formula, case, theory, remark, result
gaseous W(C2H4)(CO)4, name: tetracarbonyl(ethylene)tungsten, ωB97M-V//ωB97X-D3(BJ), -, cation relaxation energy (E_relaxed − E_neutral geometry) -0.23 eV; E(anion//anion) − E(anion//neutral) -0.53 eV
gaseous Si2, name: disilicon, ωB97M-V//ωB97X-D3(BJ), -, cation relaxation energy (E_relaxed − E_neutral geometry) -0.01 eV; E(anion//anion) − E(anion//neutral) -0.03 eV
gaseous BaO, name: barium monoxide, ωB97M-V//ωB97X-D3(BJ), -, cation relaxation energy (E_relaxed − E_neutral geometry) -0.21 eV; E(anion//anion) − E(anion//neutral) -0.03 eV
gaseous PH(OMe), name: hydrido(methoxo)phosphorus, ωB97M-V//ωB97X-D3(BJ), -, cation relaxation energy (E_relaxed − E_neutral geometry) -0.31 eV; E(anion//anion) − E(anion//neutral) -0.28 eV
gaseous TeF5, name: tellurium pentafluoride, ωB97M-V//ωB97X-D3(BJ), -, cation relaxation energy (E_relaxed − E_neutral geometry) -1.28 eV; E(anion//anion) − E(anion//neutral) -1.02 eV
gaseous Ru(OMe)2, name: dimethoxoruthenium, ωB97M-V//ωB97X-D3(BJ), a ground state's spin is unsure, cation relaxation energy (E_relaxed − E_neutral geometry) -0.80 eV
gaseous GaCl(AsH3), name: (arsine)chlorogallium, ωB97M-V//ωB97X-D3(BJ), -, cation relaxation energy (E_relaxed − E_neutral geometry) -0.78 eV; E(anion//anion) − E(anion//neutral) -0.13 eV
gaseous IrOF3, name: trifluorooxoiridium, ωB97M-V//ωB97X-D3(BJ), -, cation relaxation energy (E_relaxed − E_neutral geometry) -0.47 eV
gaseous AlCl3(PMe3), name: trichloro(trimethylphosphine)aluminium, ωB97M-V//ωB97X-D3(BJ), -, cation relaxation energy (E_relaxed − E_neutral geometry) -0.90 eV
gaseous AsHPh, name: hydrido(phenyl)arsenic, ωB97M-V//ωB97X-D3(BJ), -, cation relaxation energy (E_relaxed − E_neutral geometry) -0.12 eV; E(anion//anion) − E(anion//neutral) -0.02 eV
gaseous CoCl2(AsH3), name: (arsine)dichlorocobalt, ωB97M-V//ωB97X-D3(BJ), a ground state's spin is unsure, cation relaxation energy (E_relaxed − E_neutral geometry) -0.25 eV
gaseous InHFCl, name: chlorofluorohydridoindium, ωB97M-V//ωB97X-D3(BJ), -, cation relaxation energy (E_relaxed − E_neutral geometry) -0.71 eV; E(anion//anion) − E(anion//neutral) -1.32 eV
gaseous PO, name: phosphorus monoxide, ωB97M-V//ωB97X-D3(BJ), -, cation relaxation energy (E_relaxed − E_neutral geometry) -0.12 eV; E(anion//anion) − E(anion//neutral) -0.09 eV
gaseous GeF(OH), name: fluoro(hydroxo)germanium, ωB97M-V//ωB97X-D3(BJ), -, cation relaxation energy (E_relaxed − E_neutral geometry) -0.55 eV; E(anion//anion) − E(anion//neutral) -0.19 eV
gaseous SiF2(NH3), name: amminedifluorosilicon, ωB97M-V//ωB97X-D3(BJ), -, cation relaxation energy (E_relaxed − E_neutral geometry) -0.77 eV
gaseous SiHEt2, name: diethylhydridosilicon, ωB97M-V//ωB97X-D3(BJ), -, cation relaxation energy (E_relaxed − E_neutral geometry) -1.00 eV; E(anion//anion) − E(anion//neutral) -0.54 eV
gaseous ScCl2(NHMe), name: dichloro(methylamido)scandium, ωB97M-V//ωB97X-D3(BJ), -, cation relaxation energy (E_relaxed − E_neutral geometry) -0.68 eV; E(anion//anion) − E(anion//neutral) -0.23 eV
gaseous PCl2(NHtBu), name: (tert-butylamino)dichlorophosphine, ωB97M-V//ωB97X-D3(BJ), the ion is at best metastable, cation relaxation energy (E_relaxed − E_neutral geometry) -0.79 eV
gaseous Ag(PH3), name: (phosphine)silver, ωB97M-V//ωB97X-D3(BJ), -, cation relaxation energy (E_relaxed − E_neutral geometry) -0.10 eV; energy change of the anion on relaxation from the neutral geometry (anion consists of weakly bound fragments) -0.61 eV
gaseous In(NH2), name: amidoindium, ωB97M-V//ωB97X-D3(BJ), -, cation relaxation energy (E_relaxed − E_neutral geometry) -0.73 eV
gaseous HfF3(NH2), name: amidotrifluorohafnium, ωB97M-V//ωB97X-D3(BJ), -, cation relaxation energy (E_relaxed − E_neutral geometry) -0.64 eV
gaseous AsO(OH), name: hydroxooxoarsenic, ωB97M-V//ωB97X-D3(BJ), -, cation relaxation energy (E_relaxed − E_neutral geometry) -0.28 eV; E(anion//anion) − E(anion//neutral) -0.26 eV
gaseous Mn(MeCp)(CO)2, name: dicarbonyl(methylcyclopentadienyl)manganese, ωB97M-V//ωB97X-D3(BJ), a ground state's spin is unsure, cation relaxation energy (E_relaxed − E_neutral geometry) -0.31 eV
gaseous SiBr(NMe2)3, name: bromotris(dimethylamino)silane, ωB97M-V//ωB97X-D3(BJ), -, cation relaxation energy (E_relaxed − E_neutral geometry) -0.66 eV